We ran r²SCAN+rVV10 with HSE06 band edges on a Bi dopant on a Sb site in antimonselite (Sb$_{2}$Se$_{3}$) (4c Wyckoff site, 6 Se neighbors at an average of 2.95 Å, chemical potentials referenced to the elemental phases (Δμ$_{i}$ = 0)) (remark: not checked against measurements) and found that its formation energy ΔE$_{f}$ with the Fermi level at the center of the bandgap is -0.34 eV and its most stable charge state with the Fermi level at midgap is 0.00 e. When Bi on Se's site in rock-salt PbSe [Fm-3m] (with the pure elements as reservoirs) is calculated with rev-vdW-DF2 with HSE06 band edges (remark: not checked against measurements), the formation energy ΔE$_{f}$ with the Fermi level at the center of the bandgap is 1.94 eV and the most stable charge state with the Fermi level at midgap is -1 e. We ran DFT-HSE06 on S on O's site in MgZnO2 [Pmc21] (an ordered alloy, on the 2a site with 2 Mg + 2 Zn neighbours at a mean 1.98 Å, with the pure elements as reservoirs) (remark: not checked against measurements) and found that its formation energy ΔE$_{f}$ with the Fermi level at the center of the bandgap is 2.66 eV, its most stable charge state with the Fermi level at midgap is 0.00 e, its formation energy at the VBM for charge state +2 is 1.27 eV and its formation energy at the VBM for charge state 0 is 2.66 eV. We ran DFT-HSE06 on Ca on Ti's site in cubic SrTiO3 [Pm-3m] (with the pure elements as reservoirs) (remark: a hybrid suits this metal reservoir poorly; not checked against measurements) and found that its formation energy ΔE$_{f}$ with the Fermi level at the center of the bandgap is 4.87 eV, its most stable charge state with the Fermi level at midgap is -2 e, its formation energy at the VBM for charge state 0 is 6.66 eV and its formation energy at the VBM for charge state -2 is 8.20 eV. We ran r²SCAN with HSE06 band edges on a Pb dopant on a Si site in Si$_{2}$CN$_{4}$ [Aea2, #41] (chemical potentials referenced to the elemental phases) (remark: not converged with the cell's size; not checked against measurements) and found that its formation energy ΔE$_{f}$ with the Fermi level at the center of the bandgap is 5.58 eV and its most stable charge state with the Fermi level at midgap is -2 e. We ran r²SCAN with HSE06 band edges on a Cd dopant on a Be site in wurtzite BeO [P6$_{3}$mc, #186] (chemical potentials referenced to the elemental phases) (remark: not converged with the cell's size; not checked against measurements) and found that its formation energy ΔE$_{f}$ with the Fermi level at the center of the bandgap is 6.63 eV and its most stable charge state with the Fermi level at midgap is 0.00 e. When an O dopant on a S site in cubic ZnS (chemical potentials referenced to the elemental phases) is calculated with DFT-HSE06 (remark: not checked against measurements), the formation energy ΔE$_{f}$ with the Fermi level at the center of the bandgap is -0.55 eV, the most stable charge state with the Fermi level at midgap is 0.00 e and the formation energy at the VBM for charge state 0 is -0.55 eV. When a C dopant on a P site in indium aluminum phosphide (InAlP$_{2}$) [P$\bar{4}$m2, #115] (chemical potentials referenced to the elemental phases) is calculated with rev-vdW-DF2 with HSE06 band edges (remark: not checked against measurements), the formation energy ΔE$_{f}$ with the Fermi level at the center of the bandgap is 2.11 eV and the most stable charge state with the Fermi level at midgap is -1 e. When I on S's site in 3R-MoS2 [R3m] (on the 3a site with 3 Mo neighbours at a mean 2.40 Å, with the pure elements as reservoirs) is calculated with rev-vdW-DF2 with HSE06 band edges (remark: not converged with the cell's size; not checked against measurements), the formation energy ΔE$_{f}$ with the Fermi level at the center of the bandgap is 2.21 eV and the most stable charge state with the Fermi level at midgap is 1 e. We ran r²SCAN+rVV10 with HSE06 band edges on an O dopant on a S site in B1 PbS (chemical potentials referenced to the elemental phases) (remark: not checked against measurements) and found that its formation energy ΔE$_{f}$ with the Fermi level at the center of the bandgap is -0.42 eV and its most stable charge state with the Fermi level at midgap is 0.00 e. When a Ga dopant on a Si site in zircon (ZrSiO$_{4}$) (chemical potentials referenced to the elemental phases) is calculated with r²SCAN with HSE06 band edges (remark: not checked against measurements), the formation energy ΔE$_{f}$ with the Fermi level at the center of the bandgap is 3.96 eV and the most stable charge state with the Fermi level at midgap is -1 e. We ran rev-vdW-DF2 with HSE06 band edges on a Ru dopant on a Ga site in luzonite AlGa$_{3}$As$_{4}$ [P$\bar{4}$3m, #215] (ordered structure, atoms exchanged with the bulk elements) (remark: not checked against measurements) and found that its formation energy ΔE$_{f}$ with the Fermi level at the center of the bandgap is 2.42 eV and its most stable charge state with the Fermi level at midgap is 1 e. We ran r²SCAN with HSE06 band edges on substitutional Li in diamond-cubic Ge (chemical potentials referenced to the elemental phases) (remark: an unsure finite-size correction; not checked against measurements) and found that its formation energy ΔE$_{f}$ with the Fermi level at the center of the bandgap is 1.76 eV and its most stable charge state with the Fermi level at midgap is -2 e. We ran rev-vdW-DF2 with HSE06 band edges on a Co dopant on a Zr site in orthorhombic ZrPbO$_{3}$ (chemical potentials referenced to the elemental phases) (remark: not checked against measurements) and found that its formation energy ΔE$_{f}$ with the Fermi level at the center of the bandgap is 8.12 eV and its most stable charge state with the Fermi level at midgap is -2 e. We ran rev-vdW-DF2 with HSE06 band edges on interstitial Cr in 2H-MoSe2 [P63/mmc] (with the pure elements as reservoirs) (remark: a lower state may be missing; not checked against measurements) and found that its formation energy ΔE$_{f}$ with the Fermi level at the center of the bandgap is 2.10 eV and its most stable charge state with the Fermi level at midgap is 1 e. When vanadium (V, which isn't a vacancy) on Ga's site in Ga3AlP4 [P-43m] (an ordered alloy, with the pure elements as reservoirs) is calculated with r²SCAN with HSE06 band edges (remark: not checked against measurements), the formation energy ΔE$_{f}$ with the Fermi level at the center of the bandgap is 0.73 eV and the most stable charge state with the Fermi level at midgap is 0.00 e. When Er on Nb's site in ferroelectric LiNbO3 [R3c] (with the pure elements as reservoirs) is calculated with DFT-HSE06 (remark: a hybrid suits this metal reservoir poorly; the guest's 4f shell is frozen; not checked against measurements), the formation energy ΔE$_{f}$ with the Fermi level at the center of the bandgap is 1.24 eV, the most stable charge state with the Fermi level at midgap is -2 e, the formation energy at the VBM for charge state 0 is 3.17 eV and the formation energy at the VBM for charge state -2 is 6.37 eV. When a Pd dopant on a Li site in ferroelectric TaLiO$_{3}$ [R3c, #161] (chemical potentials referenced to the elemental phases) is calculated with DFT-HSE06 (remark: a hybrid suits this metal reservoir poorly; not checked against measurements), the formation energy ΔE$_{f}$ with the Fermi level at the center of the bandgap is 4.27 eV, the most stable charge state with the Fermi level at midgap is 1 e, the formation energy at the VBM for charge state +3 is -3.08 eV, the formation energy at the VBM for charge state +2 is -0.79 eV, the formation energy at the VBM for charge state +1 is 1.55 eV and the formation energy at the VBM for charge state 0 is 5.01 eV. When an Au dopant on an In site in indium aluminum phosphide (InAl$_{3}$P$_{4}$) [P$\bar{4}$3m, #215] (ordered structure, atoms exchanged with the bulk elements) is calculated with DFT-HSE06 (remark: not checked against measurements), the formation energy ΔE$_{f}$ with the Fermi level at the center of the bandgap is 2.23 eV, the most stable charge state with the Fermi level at midgap is -1 e, the formation energy at the VBM for charge state +1 is 2.27 eV, the formation energy at the VBM for charge state 0 is 2.52 eV, the formation energy at the VBM for charge state -1 is 3.43 eV and the formation energy at the VBM for charge state -2 is 4.78 eV. We ran rev-vdW-DF2 with HSE06 band edges on interstitial Cr in magnesium cadmium telluride (Mg$_{3}$CdTe$_{4}$) [P$\bar{4}$3m, #215] (ordered structure, atoms exchanged with the bulk elements) (remark: a lower state may be missing; not checked against measurements) and found that its formation energy ΔE$_{f}$ with the Fermi level at the center of the bandgap is 1.85 eV and its most stable charge state with the Fermi level at midgap is 1 e. When a B dopant on a S site in 1T-HfS$_{2}$ (chemical potentials referenced to the elemental phases) is calculated with rev-vdW-DF2 with HSE06 band edges (remark: not checked against measurements), the formation energy ΔE$_{f}$ with the Fermi level at the center of the bandgap is 4.63 eV and the most stable charge state with the Fermi level at midgap is 3 e. When interstitial Co in magnesium zinc selenide (MgZnSe$_{2}$) [P$\bar{4}$m2, #115] (ordered structure, atoms exchanged with the bulk elements) is calculated with rev-vdW-DF2 with HSE06 band edges (remark: a lower state may be missing; not checked against measurements), the formation energy ΔE$_{f}$ with the Fermi level at the center of the bandgap is 2.23 eV and the most stable charge state with the Fermi level at midgap is 1 e. We ran r²SCAN with HSE06 band edges on K on Zn's site in MgZn7Se8 [F-43m] (an ordered alloy, on the 4b site with 4 Se neighbours at a mean 2.47 Å, with the pure elements as reservoirs) (remark: not converged with the cell's size; not checked against measurements) and found that its formation energy ΔE$_{f}$ with the Fermi level at the center of the bandgap is 1.16 eV and its most stable charge state with the Fermi level at midgap is -1 e. When a Hf dopant on a Ga site in gallium aluminum arsenide (Ga$_{7}$AlAs$_{8}$) [F$\bar{4}$3m, #216] (ordered alloy, Wyckoff 24g, coordinated by 4 As at an average 2.46 Å, chemical potentials set to the elemental phases (all Δμ = 0)) is calculated with rev-vdW-DF2 with HSE06 band edges (remark: not checked against measurements), the formation energy ΔE$_{f}$ with the Fermi level at the center of the bandgap is 0.79 eV and the most stable charge state with the Fermi level at midgap is 1 e. We ran DFT-HSE06 on a Sr dopant on a Mg site in magnesium zinc selenide (MgZn$_{3}$Se$_{4}$) [P$\bar{4}$3m, #215] (ordered structure, atoms exchanged with the bulk elements) (remark: not checked against measurements) and found that its formation energy ΔE$_{f}$ with the Fermi level at the center of the bandgap is -0.06 eV, its most stable charge state with the Fermi level at midgap is 0.00 e, its formation energy at the VBM for charge state +2 is -0.10 eV and its formation energy at the VBM for charge state 0 is -0.06 eV. When a Mo dopant on a Zn site in Zn$_{4}$SeS$_{3}$ [P$\bar{4}$3m, #215] (ordered structure, atoms exchanged with the bulk elements) is calculated with rev-vdW-DF2 with HSE06 band edges (remark: not checked against measurements), the formation energy ΔE$_{f}$ with the Fermi level at the center of the bandgap is 3.44 eV and the most stable charge state with the Fermi level at midgap is 1 e. We ran r²SCAN with HSE06 band edges on a Ba dopant on a Dy site in dysprosium oxide (Dy$_{2}$O$_{3}$) [Ia$\bar{3}$, #206] (8a site, 6-fold coordinated by O, average neighbour distance 2.28 Å, with elemental reservoirs) (remark: the guest's 4f shell is frozen; not checked against measurements) and found that its formation energy ΔE$_{f}$ with the Fermi level at the center of the bandgap is 3.85 eV and its most stable charge state with the Fermi level at midgap is -1 e. When interstitial Ar in zincblende GaSb (chemical potentials referenced to the elemental phases) is calculated with DFT-HSE06 (remark: an unsure finite-size correction; a lower state may be missing; not checked against measurements), the formation energy ΔE$_{f}$ with the Fermi level at the center of the bandgap is 3.54 eV, the most stable charge state with the Fermi level at midgap is 0.00 e and the formation energy at the VBM for charge state 0 is 3.54 eV. When a Pb dopant on an Al site in B3 AlP (chemical potentials referenced to the elemental phases) is calculated with DFT-HSE06 (remark: not checked against measurements), the formation energy ΔE$_{f}$ with the Fermi level at the center of the bandgap is 2.23 eV, the most stable charge state with the Fermi level at midgap is 1 e, the formation energy at the VBM for charge state +1 is 1.09 eV and the formation energy at the VBM for charge state 0 is 3.05 eV. When Pt on Sc's site in ScAl7N8 [Cm] (an ordered alloy, with the pure elements as reservoirs) is calculated with DFT-HSE06 (remark: a hybrid suits this metal reservoir poorly; not checked against measurements), the formation energy ΔE$_{f}$ with the Fermi level at the center of the bandgap is 7.58 eV, the most stable charge state with the Fermi level at midgap is 0.00 e, the formation energy at the VBM for charge state +3 is 4.47 eV, the formation energy at the VBM for charge state +2 is 4.74 eV, the formation energy at the VBM for charge state +1 is 5.74 eV and the formation energy at the VBM for charge state 0 is 7.58 eV. When an As dopant on an Al site in gallium aluminum antimonide (GaAlSb$_{2}$) [P$\bar{4}$m2, #115] (ordered structure, atoms exchanged with the bulk elements) is calculated with r²SCAN+rVV10 with HSE06 band edges (remark: not checked against measurements), the formation energy ΔE$_{f}$ with the Fermi level at the center of the bandgap is 1.76 eV and the most stable charge state with the Fermi level at midgap is 1 e. When a Fe dopant on an Al site in Al$_{8}$SbAs$_{7}$ [F$\bar{4}$3m, #216] (ordered alloy, 16e site, 3 As + 1 Sb neighbours at a mean 2.49 Å, pure elements as reservoirs) is calculated with r²SCAN with HSE06 band edges (remark: not checked against measurements), the formation energy ΔE$_{f}$ with the Fermi level at the center of the bandgap is 1.88 eV and the most stable charge state with the Fermi level at midgap is 0.00 e.